DFT results

According to DFT (r2SCAN), an O atom (bonded to 4 In; 2.85 Å from the defect) at an O vacancy with one H 3.4 Å away (charge -1; as H on metal; the missing O was bonded to 3 In and 1 Zn; the metals nearest to the vacant site are In at 1.7 Å, In at 2.0 Å, In at 2.4 Å, In at 2.5 Å and Zn at 3.7 Å) in amorphous indium-zinc oxide (5:1 In:Zn) (remark: such values missed their lab check; a learned potential made the glass; the structure isn't a minimum in HSE06; it may ionize in a larger cell; metals trap two of the electrons, and in HSE06 such forms are almost never as stable as charge +1) has a ¹⁷O C_Q of -4.14 MHz and an EFG asymmetry parameter η of 0.70.
At the DFT (r2SCAN) level, an O atom (bonded to 2 In and 2 Zn; 2.08 Å from the defect) at an O vacancy holding two H (charge +2; as one H on metal and a hydroxyl; the missing O was bonded to 2 In and 2 Zn; nearest metals In at 2.1 Å, Zn at 2.1 Å, Zn at 2.4 Å, In at 2.8 Å and Zn at 3.0 Å) in amorphous indium-zinc oxide (1:2 In:Zn) (remark: such values missed their lab check; a learned potential made the glass) shows a ¹⁷O C_Q of 3.27 MHz and an EFG asymmetry parameter η of 0.32.
At the DFT (r2SCAN) level, an O atom (bonded to 3 In and 1 Ga; 3.96 Å from the defect) at interstitial H (charge +1; as a hydroxyl; nearest metals Ga at 2.4 Å, In at 2.6 Å, Ga at 2.8 Å, Ga at 2.9 Å and In at 3.0 Å) in amorphous indium-gallium oxide (2:1 In:Ga) (remark: such values missed their lab check; a learned potential made the glass; the sign means little, as η is near 1) shows a ¹⁷O C_Q of -1.97 MHz and an EFG asymmetry parameter η of 0.90.
At the HSE06 on r²SCAN geometries level, an O atom (bonded to 2 Ga and 2 Zn; 3.06 Å from the defect) at interstitial H (charge -1; as H on metal; nearest metals Ga at 1.6 Å, In at 1.9 Å, Zn at 2.7 Å, Zn at 3.0 Å and Ga at 3.2 Å) in amorphous In-Ga-Zn oxide (In:Ga:Zn = 2:1:3) (remark: such values missed their lab check; a learned potential made the glass; usually not the lowest form at this charge) shows a ¹⁷O C_Q of -2.73 MHz.
At the HSE06 on r²SCAN geometries level, an O atom (bonded to 1 In and 2 Ga; 3.30 Å from the defect) at an O vacancy (charge 0; the missing O was bonded to 3 In and 1 Zn; nearest metals In at 1.9 Å, Zn at 1.9 Å, In at 2.1 Å, In at 3.2 Å and Zn at 3.5 Å) in amorphous oxide with a metal composition of In:Ga:Zn = 3:2:1 (remark: such values missed their lab check; a learned potential made the glass; it may ionize in a larger cell) shows a ¹⁷O C_Q of 6.53 MHz.
According to HSE06 on r²SCAN geometries, an O atom (bonded to 3 Ga; 1.86 Å from the defect) at interstitial H (charge -1; as a hydroxyl; nearest metals Ga at 2.5 Å, Ga at 2.5 Å, Ga at 2.7 Å, Ga at 2.9 Å and Ga at 3.1 Å) in Ga₂O₃ (amorphous) (remark: such values missed their lab check; a learned potential made the glass; metals trap two of the electrons; the sign means little, as η is near 1) has a ¹⁷O C_Q of 2.39 MHz.
According to LAK on r²SCAN geometries, an O atom (bonded to 3 Ga; 3.14 Å from the defect) at interstitial H (charge -1; as a hydroxyl; nearest metals Ga at 2.4 Å, Ga at 2.7 Å, In at 2.7 Å, Ga at 2.8 Å and In at 3.2 Å) in amorphous indium-gallium oxide (1:5 In:Ga) (remark: such values missed their lab check; a learned potential made the glass; it may ionize in a larger cell; metals trap two of the electrons, and in HSE06 such forms are almost never as stable as charge +1) has a ¹⁷O C_Q of 3.97 MHz.
At the DFT (r2SCAN) level, an O atom (bonded to 3 In; to 4 In without the defect; 2.68 Å from the defect) at an O vacancy holding one H (charge -1; as H on metal; the missing O was bonded to 2 In and 2 Zn; nearest metals Zn at 1.7 Å, In at 2.2 Å, Zn at 2.3 Å, In at 2.6 Å and Zn at 3.7 Å) in amorphous oxide with a metal composition of In:Ga:Zn = 3:1:1 (remark: such values missed their lab check; a learned potential made the glass; it may ionize in a larger cell; metals trap two of the electrons, and in HSE06 such forms are almost never as stable as charge +1) shows a ¹⁷O C_Q of 5.89 MHz and an EFG asymmetry parameter η of 0.40.
According to DFT (r2SCAN), an O atom (neighbours Zn at 1.86 Å (which has 2 O), Zn at 1.94 Å (4 O), In at 2.06 Å (5 O); 3.39 Å from the defect) at an O vacancy holding one H (charge -1; as H on metal; the missing O was bonded to 1 In and 3 Zn; nearest metals Zn at 1.7 Å, Zn at 1.9 Å, Zn at 2.0 Å, In at 2.4 Å and Zn at 3.6 Å) in amorphous In-Ga-Zn oxide (In:Ga:Zn = 1:1:4) (remark: such values missed their lab check; a learned potential made the glass; it may ionize in a larger cell; metals trap two of the electrons, and in HSE06 such forms are almost never as stable as charge +1; includes a lasting rearrangement of the glass) has a ¹⁷O C_Q of 4.46 MHz and an EFG asymmetry parameter η of 0.67.
According to HSE06 on r²SCAN geometries, an O atom (bonded to 4 Zn at 1.90 to 2.06 Å) in amorphous indium-zinc oxide (1:3 In:Zn) (quenched structure 5, no defects) (remark: such values missed their lab check; a learned potential made the glass) has a ¹⁷O C_Q of 2.07 MHz.
At the LAK on r²SCAN geometries level, an O atom (bonded to 3 In and 1 Ga; 3.10 Å from the defect) at an O vacancy (charge 0; the missing O was bonded to 2 Ga and 1 Zn; nearest metals Ga at 1.5 Å, Ga at 1.7 Å, Zn at 2.1 Å, Ga at 3.2 Å and In at 3.5 Å) in amorphous oxide with a metal composition of In:Ga:Zn = 10:1:1 (remark: such values missed their lab check; a learned potential made the glass; it may ionize in a larger cell) shows a ¹⁷O C_Q of -2.22 MHz.
At the LAK on r²SCAN geometries level, an O atom (bonded to 2 Ga and 1 Zn; 3.43 Å from the defect) at an O vacancy with one H 3.5 Å away (charge -1; as H on metal; the missing O was bonded to 2 In and 1 Zn; the metals nearest to the vacant site are In at 1.6 Å, Zn at 1.7 Å, Zn at 1.8 Å, In at 3.6 Å and Zn at 4.0 Å) in amorphous In-Ga-Zn oxide (In:Ga:Zn = 2:1:2) (remark: such values missed their lab check; a learned potential made the glass; metals trap two of the electrons, and in HSE06 such forms are almost never as stable as charge +1) shows a ¹⁷O C_Q of 3.78 MHz.